Computed values

orthorhombic Pt₁₀CdIn in Cmmm, orthorhombic, 1 + 1 superlattice by r²SCAN → energy of formation -0.22 eV/atom
Mg2Ag3In in P-3m1 by MACE-MPA-0 (machine-learned potential) → elastic constant C44 15.52 GPa, Poisson's ratio (Hill average) 0.365, longitudinal speed of sound in a polycrystal 3.440 km/s, transverse speed of sound in a polycrystal 1.584 km/s, elastic Debye temperature 199.2 K
tetragonal CuF₂ in P4₂/mnm, tetragonal by vdW-DF-cx (remark: doubtful: the run may have ended in a false, metastable or unconverged electronic or spin state) → net moment 0.00 μB/atom
cubic WFeCo₄ in F4̄3m, cubic by r²SCAN → net moment 1.33 μB/atom
hexagonal LaCmBr₆ in P6̄, hexagonal by HSE06 → largest spin moment on one atom 6.792 μB
ZnIn2GeAs4 in I-42m by HSE06 → computed band gap 0.62 eV
rhombohedral Ca₂La₂Zn₂Al in R3m, rhombohedral, 4 + 4 superlattice by HISS → density of states within about 0.4 eV of the Fermi level 0.693 states/eV per atom
M-type LuTaO₄ in C2/c, monoclinic by HSE06 → hole mass (harmonic mean over directions) 1.733 m_e
trigonal ordered CeAuSi₀.₅Ge₀.₅ in P3m1, trigonal, 1 + 1 superlattice by MACE-MPA-0 (machine-learned potential) → elastic Debye temperature 239.3 K
monoclinic CdHgMg₄S₂Te₃Se in Cm, monoclinic, 1 + 1 superlattice by optB88-vdW → hole mass (harmonic mean over directions) 0.281 m_e
orthorhombic Zr₂NbVC₂N₂ in Pmm2, orthorhombic, 1 + 1 superlattice by SevenNet-0 (machine-learned potential) → volume 11.4 Å³/atom
tetragonal TiNbAl₂ in P4/mmm, tetragonal, 3 + 3 superlattice by PBEsol → volume 16.1 Å³/atom
orthorhombic YCoFeSiGe in Pmn2₁, orthorhombic, 2 + 2 superlattice by r²SCAN → density of states within about 0.4 eV of the Fermi level 0.526 states/eV per atom
orthorhombic BeMgCdSSe₂ in Pmm2, orthorhombic, 1 + 1 superlattice by CAM-B3LYP → computed band gap 5.46 eV
cubic TiFeIrGa in F4̄3m, cubic by PET-OMat-S (machine-learned potential) → energy of formation -0.62 eV/atom
CsCl-type PtAl by SCAN → energy of formation -1.18 eV/atom; vs experimental value: PtAl (P213): formation enthalpy = -47.95 kcal/mol (298 K)